Simulation summary

SrTiGeO5 (C2/c, #15) by r2SCAN meta-GGA → 3d orbital population per Ti atom (occupied states) 1.9, occupied Ti 3d band centre relative to the VBM -2.83 eV, 4s orbital population per Ge atom (occupied states) 0.5, occupied Ge 4s band centre relative to the VBM -6.77 eV, 4p orbital population per Ge atom (occupied states) 1.0, occupied Ge 4p band centre relative to the VBM -3.89 eV
MnAsO4·H2O (C2/c, #15) by r2SCAN+U → 4p orbital population per As atom (occupied states) 1.1, occupied As 4p band centre relative to the VBM -5.08 eV, 2p orbital population per O atom (occupied states) 5.0, occupied O 2p band centre relative to the VBM -3.09 eV
MgTi2O4 (P1, #1) by r2SCAN+U → 3d orbital population per Ti atom (occupied states) 2.1, occupied Ti 3d band centre relative to the VBM -3.64 eV, 2p orbital population per O atom (occupied states) 5.1, occupied O 2p band centre relative to the VBM -5.23 eV
Sc3Ni2Si2 (Pbcm, #57) by r2SCAN meta-GGA → 3d orbital population per Sc atom (occupied states) 1.9, band center ε_3d − E_F of occupied Sc states -1.96 eV, 3d orbital population per Ni atom (occupied states) 8.9, band center ε_3d − E_F of occupied Ni states -2.32 eV, 3p orbital population per Si atom (occupied states) 3.4, band center ε_3p − E_F of occupied Si states -3.10 eV
Sr3Al2N4 (C2/c) by r2SCAN meta-GGA → 3p orbital population per Al atom (occupied states) 0.9, occupied Al 3p band centre relative to the VBM -2.57 eV, 2p orbital population per N atom (occupied states) 4.7, occupied N 2p band centre relative to the VBM -1.62 eV
Cs2Cu2F7 (C2/m) by r2SCAN meta-GGA → 5p orbital population per Cs atom (occupied states) 5.9, occupied Cs 5p band centre relative to the VBM -5.63 eV, 3d orbital population per Cu atom (occupied states) 9.0, occupied Cu 3d band centre relative to the VBM -2.11 eV, 2p orbital population per F atom (occupied states) 5.7, occupied F 2p band centre relative to the VBM -2.85 eV
Rb2Ni2CoS4 (Fmmm, #69) by r2SCAN meta-GGA → 4p orbital population per Rb atom (occupied states) 6.0, occupied Rb 4p band centre relative to the VBM -12.03 eV, 3d orbital population per Ni atom (occupied states) 8.7, occupied Ni 3d band centre relative to the VBM -2.04 eV, 3d orbital population per Co atom (occupied states) 7.7, occupied Co 3d band centre relative to the VBM -2.13 eV
MgNiMnO(PO4)2 (Pnma, #62) by r2SCAN+U → 3d orbital population per Ni atom (occupied states) 8.2, occupied Ni 3d band centre relative to the VBM -2.38 eV, 3d orbital population per Mn atom (occupied states) 4.8, occupied Mn 3d band centre relative to the VBM -4.30 eV, 3p orbital population per P atom (occupied states) 1.0, occupied P 3p band centre relative to the VBM -6.06 eV
Sc3Zr3TiN8 (R-3m, #166) by r2SCAN meta-GGA → 3d orbital population per Sc atom (occupied states) 1.4, band center ε_3d − E_F of occupied Sc states -3.56 eV, 4d orbital population per Zr atom (occupied states) 2.1, band center ε_4d − E_F of occupied Zr states -4.10 eV, 3d orbital population per Ti atom (occupied states) 2.2, band center ε_3d − E_F of occupied Ti states -3.79 eV
CaYGaGe (Amm2) by r2SCAN meta-GGA → 4d orbital population per Y atom (occupied states) 2.0, band center ε_4d − E_F of occupied Y states -1.98 eV, 4s orbital population per Ga atom (occupied states) 1.3, band center ε_4s − E_F of occupied Ga states -6.14 eV, 4p orbital population per Ga atom (occupied states) 2.6, band center ε_4p − E_F of occupied Ga states -2.05 eV
EuBe13 (Fm-3c) by r2SCAN meta-GGA → 5d orbital population per Eu atom (occupied states) 1.9, band center ε_5d − E_F of occupied Eu states -2.78 eV, 4f orbital population per Eu atom (occupied states) 6.7, band center ε_4f − E_F of occupied Eu states -0.29 eV
K2TlPuF6 (P21/c, #14) by r2SCAN+U → 6d orbital population per Pu atom (occupied states) 1.0, occupied Pu 6d band centre relative to the VBM -5.63 eV, 5f orbital population per Pu atom (occupied states) 5.2, occupied Pu 5f band centre relative to the VBM -0.48 eV, 2p orbital population per F atom (occupied states) 5.6, occupied F 2p band centre relative to the VBM -5.14 eV
NiMnIO6 (C2/c, #15) by r2SCAN+U → 3d orbital population per Ni atom (occupied states) 8.2, occupied Ni 3d band centre relative to the VBM -3.05 eV, 3d orbital population per Mn atom (occupied states) 4.9, occupied Mn 3d band centre relative to the VBM -3.90 eV, 5p orbital population per I atom (occupied states) 1.4, occupied I 5p band centre relative to the VBM -7.41 eV
Ag7ZnF12 (R-3, #148) by r2SCAN meta-GGA → 4d orbital population per Ag atom (occupied states) 9.6, band center ε_4d − E_F of occupied Ag states -2.17 eV, 3d orbital population per Zn atom (occupied states) 10, band center ε_3d − E_F of occupied Zn states -4.43 eV, 2p orbital population per F atom (occupied states) 5.7, band center ε_2p − E_F of occupied F states -4.11 eV
Mg3Ag3In2 (Pmmn, #59) by r2SCAN meta-GGA → 4d orbital population per Ag atom (occupied states) 9.8, band center ε_4d − E_F of occupied Ag states -5.37 eV, 5s orbital population per In atom (occupied states) 1.5, band center ε_5s − E_F of occupied In states -5.98 eV, 5p orbital population per In atom (occupied states) 3.1, band center ε_5p − E_F of occupied In states -3.05 eV
FeMoN2 (P63/mmc, #194) by r2SCAN meta-GGA → 3d orbital population per Fe atom (occupied states) 6.3, band center ε_3d − E_F of occupied Fe states -3.49 eV, 4d orbital population per Mo atom (occupied states) 4.3, band center ε_4d − E_F of occupied Mo states -4.38 eV, 2p orbital population per N atom (occupied states) 4.2, band center ε_2p − E_F of occupied N states -5.18 eV
RbAg2NbSe4 (Ama2) by r2SCAN+rVV10 → 4p orbital population per Rb atom (occupied states) 6.0, occupied Rb 4p band centre relative to the VBM -11.05 eV, 4d orbital population per Ag atom (occupied states) 9.7, occupied Ag 4d band centre relative to the VBM -3.88 eV, 4d orbital population per Nb atom (occupied states) 4.1, 4p orbital population per Se atom (occupied states) 4.6
Ta2CSb2 (R-3m, #166) by r2SCAN+rVV10 → 5d orbital population per Ta atom (occupied states) 4.0, band center ε_5d − E_F of occupied Ta states -3.55 eV, 2p orbital population per C atom (occupied states) 3.3, band center ε_2p − E_F of occupied C states -5.23 eV, 5s orbital population per Sb atom (occupied states) 1.8, band center ε_5s − E_F of occupied Sb states -9.00 eV
GeI2O6F2 (P21, #4) by r2SCAN+rVV10 → 2p orbital population per O atom (occupied states) 4.9, occupied O 2p band centre relative to the VBM -2.13 eV, 2p orbital population per F atom (occupied states) 5.6, occupied F 2p band centre relative to the VBM -3.08 eV
KTlWS4 (P21/m, #11) by r2SCAN+rVV10 → 3p orbital population per K atom (occupied states) 6.0, occupied K 3p band centre relative to the VBM -12.72 eV, 6s orbital population per Tl atom (occupied states) 1.9, occupied Tl 6s band centre relative to the VBM -3.69 eV, 6p orbital population per Tl atom (occupied states) 0.8, 5d orbital population per W atom (occupied states) 4.6
PuPt2GeH (Cmcm) by r2SCAN meta-GGA → 6d orbital population per Pu atom (occupied states) 2.3, band center ε_6d − E_F of occupied Pu states -3.69 eV, 5f orbital population per Pu atom (occupied states) 5.4, band center ε_5f − E_F of occupied Pu states -1.10 eV, 5d orbital population per Pt atom (occupied states) 9.0, band center ε_5d − E_F of occupied Pt states -3.79 eV
Ca2Co(BO3)2 (C2/m) by r2SCAN+U → 3d orbital population per Co atom (occupied states) 7.2, occupied Co 3d band centre relative to the VBM -2.28 eV, 2p orbital population per B atom (occupied states) 1.1, occupied B 2p band centre relative to the VBM -4.97 eV, 2p orbital population per O atom (occupied states) 5.1, occupied O 2p band centre relative to the VBM -3.21 eV
Hf3NiPd2Ga3 (P-6, #174) by r2SCAN meta-GGA → 4s orbital population per Ga atom (occupied states) 1.1, band center ε_4s − E_F of occupied Ga states -7.13 eV, 4p orbital population per Ga atom (occupied states) 2.5, band center ε_4p − E_F of occupied Ga states -3.09 eV
Tl2SrPuS4 (P2/m, #10) by r2SCAN+rVV10 → 6s orbital population per Tl atom (occupied states) 1.9, occupied Tl 6s band centre relative to the VBM -4.42 eV, 6p orbital population per Tl atom (occupied states) 0.9, 6d orbital population per Pu atom (occupied states) 2.4, 5f orbital population per Pu atom (occupied states) 5.0, occupied Pu 5f band centre relative to the VBM -1.67 eV